First-principles data

When As₃BiIn₄ (space group P4̄3m) is calculated with PBEsol+D3 (remark: without LO-TO splitting), the highest zone-center phonon is 209 cm-1.

We ran GGA-PBEsol on CsKO₄P₂ (space group C2) (remark: without LO-TO splitting) and found that its highest zone-center phonon is 834 cm-1.

When wolframite-type MgWO4 (space group P2/c) (+3.38% shear strain between [100] and [010]) is calculated with GGA-PBEsol (remark: without LO-TO splitting), the highest zone-center phonon is 903 cm-1. In experiments on unstrained MgWO4 (wolframite, P2/c), the highest zone-centre phonon is 916.8 cm⁻¹ (298 K, highest Raman-active mode, Ag; infrared modes not listed, Raman spectroscopy).

When Ag₃La₄Zn (space group P4/mmm) is calculated with r2SCAN meta-GGA (remark: without LO-TO splitting), the highest zone-center phonon is 116 cm-1.